HSE06 hybrid DFT predicts that antiperovskite Mn4N (Pm-3m) has a largest local spin magnetic moment μ_spin of 4.087 Bohr magnetons. When it is measured, the ordered moment is 0.9 μB (for Mn, face-centre site).
N12-SX predicts that arsenic substituting for tin (As_Sn) (6-fold site) in Sn3F8 (P21/c) (sublattice concentration 1/12) (remark: doubtful: differences from other cells or methods may come from unequal k-meshes, smearings or other settings) has a largest local spin magnetic moment μ_spin of 0.465 Bohr magnetons.
HSE06 hybrid DFT predicts that FeCo3N (R-3m) has a largest local spin magnetic moment μ_spin of 3.437 Bohr magnetons.
r2SCAN meta-GGA predicts that SrAgCrSe3 (P21/m) has a largest local spin magnetic moment μ_spin of 3.108 Bohr magnetons.
HSE06 hybrid DFT gives iridium substituting for silicon (Ir_Si) in cubic perovskite SrSiO3 (sublattice concentration 1/8) (remark: doubtful: differences from other cells or methods may come from unequal k-meshes, smearings or other settings) a largest local spin magnetic moment μ_spin of 0.618 Bohr magnetons.
r2SCAN meta-GGA predicts that α-Gd2S3 has a largest local spin magnetic moment μ_spin of 6.766 Bohr magnetons.
DFT (PBEsol) predicts that the (10-10) surface of K2UF6 (P-62m) (22.7 Å film) has a largest local spin magnetic moment μ_spin of 1.671 Bohr magnetons.
EV93 predicts that CoC4N2H4Cl2 (Cmmm) has a largest local spin magnetic moment μ_spin of 2.564 Bohr magnetons.